First-principles data

LuCd2 (space group #191), r²SCAN geometry / PBEsol + Boltzmann transport with a constant mean free path (remark: not checked against measurements; the lattice has imaginary phonons at 295 K in one or more functionals) / transverse orbital magnetoresistance Δρ/ρ at Bλ = 100 T nm (averaged over three axes) 0.82 % / transverse orbital magnetoresistance Δρ/ρ at Bλ = 1000 T nm (averaged over three axes) 21 % / longitudinal orbital MR (three-axis average, field × mean free path = 100 T nm) 0.37 % / longitudinal orbital MR (three-axis average, field × mean free path = 1000 T nm) 9.2 %
SrHg2 (space group #74), relaxed using the r2SCAN functional, a the shortest axis and c the longest / PBEsol + Boltzmann transport with a constant mean free path (remark: not checked against measurements) / transverse orbital magnetoresistance Δρ/ρ at Bλ = 100 T nm (averaged over three axes) 3.4 % / transverse orbital magnetoresistance Δρ/ρ at Bλ = 1000 T nm (averaged over three axes) 70 % / longitudinal orbital MR (three-axis average, field × mean free path = 100 T nm) 1.5 % / longitudinal orbital MR (three-axis average, field × mean free path = 1000 T nm) 23 %
ScPt2Sn (space group #225), r²SCAN geometry / r²SCAN + Boltzmann transport with a constant mean free path (remark: not checked against measurements; the lattice has imaginary phonons at 295 K in one or more functionals) / transverse orbital magnetoresistance Δρ/ρ at Bλ = 100 T nm (averaged over three axes) 1.6 % / transverse orbital magnetoresistance Δρ/ρ at Bλ = 1000 T nm (averaged over three axes) 46 % / longitudinal orbital MR (three-axis average, field × mean free path = 100 T nm) 0.90 % / longitudinal orbital MR (three-axis average, field × mean free path = 1000 T nm) 19 %
YCoC2 (space group #38), relaxed using the r2SCAN functional, a the shortest axis and c the longest / PBEsol + Boltzmann transport with a constant mean free path (remark: not checked against measurements) / transverse orbital magnetoresistance Δρ/ρ at Bλ = 100 T nm (averaged over three axes) 1.2 % / transverse orbital magnetoresistance Δρ/ρ at Bλ = 1000 T nm (averaged over three axes) 35 % / longitudinal orbital MR (three-axis average, field × mean free path = 100 T nm) 0.49 % / longitudinal orbital MR (three-axis average, field × mean free path = 1000 T nm) 12 %
YOsB4 (space group Pbam), r2SCAN structure, axes c < a < b / r²SCAN + Boltzmann transport with a constant mean free path (remark: not checked against measurements) / transverse orbital magnetoresistance Δρ/ρ at Bλ = 100 T nm (averaged over three axes) 1.9 % / transverse orbital magnetoresistance Δρ/ρ at Bλ = 1000 T nm (averaged over three axes) 49 % / longitudinal orbital MR (three-axis average, field × mean free path = 100 T nm) 0.63 % / longitudinal orbital MR (three-axis average, field × mean free path = 1000 T nm) 12 %
Heusler YAu2In, r²SCAN geometry / LAK + Boltzmann transport with a constant mean free path (remark: not checked against measurements) / transverse orbital magnetoresistance Δρ/ρ at Bλ = 100 T nm (averaged over three axes) 1.7 % / transverse orbital magnetoresistance Δρ/ρ at Bλ = 1000 T nm (averaged over three axes) 47 % / longitudinal orbital MR (three-axis average, field × mean free path = 100 T nm) 1.2 % / longitudinal orbital MR (three-axis average, field × mean free path = 1000 T nm) 18 %
YPdZn (space group #62), r2SCAN cell and atomic positions, with c > a > b / LAK + Boltzmann transport with a constant mean free path (remark: not checked against measurements) / transverse orbital magnetoresistance Δρ/ρ at Bλ = 100 T nm (averaged over three axes) 1.8 % / transverse orbital magnetoresistance Δρ/ρ at Bλ = 1000 T nm (averaged over three axes) 46 % / longitudinal orbital MR (three-axis average, field × mean free path = 100 T nm) 0.92 % / longitudinal orbital MR (three-axis average, field × mean free path = 1000 T nm) 18 %
C15 NaPt2 (space group Fd-3m), r2SCAN structure / r²SCAN + Boltzmann transport with a constant mean free path (remark: not checked against measurements) / transverse orbital magnetoresistance Δρ/ρ at Bλ = 100 T nm (averaged over three axes) 1.5 % / transverse orbital magnetoresistance Δρ/ρ at Bλ = 1000 T nm (averaged over three axes) 37 % / longitudinal orbital MR (three-axis average, field × mean free path = 100 T nm) 0.68 % / longitudinal orbital MR (three-axis average, field × mean free path = 1000 T nm) 14 %
ZrTi2Ni9 (space group #166), r²SCAN geometry / r²SCAN + Boltzmann transport with a constant mean free path (remark: not checked against measurements) / transverse orbital magnetoresistance Δρ/ρ at Bλ = 100 T nm (averaged over three axes) 1.1 % / transverse orbital magnetoresistance Δρ/ρ at Bλ = 1000 T nm (averaged over three axes) 42 % / longitudinal orbital MR (three-axis average, field × mean free path = 100 T nm) 0.42 % / longitudinal orbital MR (three-axis average, field × mean free path = 1000 T nm) 11 %
K2Au3 (space group #71), relaxed using the r2SCAN functional, a the shortest axis and c the longest / LAK + Boltzmann transport with a constant mean free path (remark: not checked against measurements) / transverse orbital magnetoresistance Δρ/ρ at Bλ = 100 T nm (averaged over three axes) 1.0 % / transverse orbital magnetoresistance Δρ/ρ at Bλ = 1000 T nm (averaged over three axes) 27 % / longitudinal orbital MR (three-axis average, field × mean free path = 100 T nm) 0.40 % / longitudinal orbital MR (three-axis average, field × mean free path = 1000 T nm) 8.4 %
Ru5Si3 (space group #55), r2SCAN cell and atomic positions, with b > a > c / LAK + Boltzmann transport with a constant mean free path (remark: not checked against measurements) / transverse orbital magnetoresistance Δρ/ρ at Bλ = 100 T nm (averaged over three axes) 2.1 % / transverse orbital magnetoresistance Δρ/ρ at Bλ = 1000 T nm (averaged over three axes) 40 % / longitudinal orbital MR (three-axis average, field × mean free path = 100 T nm) 0.75 % / longitudinal orbital MR (three-axis average, field × mean free path = 1000 T nm) 15 %
Rb2Au3Tl (space group #51), relaxed using the r2SCAN functional, a the shortest axis and c the longest / r²SCAN with spin–orbit coupling + Boltzmann transport with a constant mean free path (remark: not checked against measurements) / transverse orbital magnetoresistance Δρ/ρ at Bλ = 100 T nm (averaged over three axes) 3.3 % / transverse orbital magnetoresistance Δρ/ρ at Bλ = 1000 T nm (averaged over three axes) 150 % / longitudinal orbital MR (three-axis average, field × mean free path = 100 T nm) 0.60 % / longitudinal orbital MR (three-axis average, field × mean free path = 1000 T nm) 11 %